compound; space group; theory; result
MnNi5Al4; P4/mmm, tetragonal; r2SCAN; "reflectance (450 nm) 41 %; reflectance (550 nm) 40 %; reflectance (633 nm) 45 %; reflectance (650 nm) 47 %"
InNb3(PO4)6; R3; HSE06; calculated band gap 4.61 eV
Gd2Ni7; R-3m; r2SCAN; "reflectance (450 nm) 56 %; reflectance (550 nm) 60 %; reflectance (633 nm) 63 %; reflectance (650 nm) 63 %"
Co3NbO8; P1, triclinic; r²SCAN+U shifted to the HSE06 gap; "refractive index at 589 nm (at 16° from c) 2.87; refractive index at 589 nm (at 27° from b) 3.11; refractive index at 589 nm (at 58° from a) 3.23"